Within r2SCAN, Ce5Cm3N8 (R-3m) is found to have a ΔEf with SOC of -1.651 eV atom⁻¹ and a DOS at EF with SOC of 0.75 per eV per atom.

Dy5Sb3 (dysprosium antimonide) (P6_3/mcm) was studied in r2SCAN+rVV10, where its elastic constant C11 equals 143 GPa, its elastic constant C12 equals 62.4 GPa, its elastic constant C13 equals 35.3 GPa, its elastic constant C33 equals 132 GPa and its elastic constant C44 equals 40.8 GPa.

CaPdPtGe2 (calcium palladium platinum germanide) (I-4m2) was studied in r2SCAN, where its bulk modulus K equals 100 GPa.

Ti5NbRh4 (P4/mmm) was studied in r2SCAN, where its average partial charge on titanium by Bader partitioning equals 1.31 e, its average partial charge on niobium by Bader partitioning equals -0.64 e and its average partial charge on rhodium by Bader partitioning equals -1.48 e.

Within r2SCAN, the Mg-Ir-Pt compound Mg2IrPt (Fm-3m) is found to have an interband imaginary permittivity ε″ at 3 eV of 7.6 and an interband imaginary permittivity ε″ at 5 eV of 5.6.

RbVP2S7 (C2) was studied in r2SCAN+rVV10, where its density-of-states mass of conduction electrons equals 8.9 m_e, its effective DOS Nc (T = 300 K) equals 6.7e+20 per cm³, its energy difference from the first conduction band to the next with the same spin equals 0.94 eV, its mh* equals 6.0 m_e, its m*_DOS,h equals 4.2 m_e and its effective DOS Nv (T = 300 K) equals 2.2e+20 per cm³.

mu-Nb6Fe7 (R-3m) was studied in r2SCAN, where its bulk modulus K equals 175 GPa.

Within HSE06, CsLiCeCl5 (cesium lithium cerium chloride) (C2/c) is found to have a largest unsigned sphere-projected magnetic moment among cerium sites of 0.98 Bohr magnetons.